Simulation summary

When hexagonal Au2RuSe3 in #194 is calculated with r2SCAN+rVV10, the enthalpy of formation is 0.0 eV per atom. When monoclinic Cm2ZrO5 in #15 is calculated with hybrid DFT (HSE06), the computed minimum direct band gap is 4.01 eV and the computed band gap with SOC is 3.65 eV.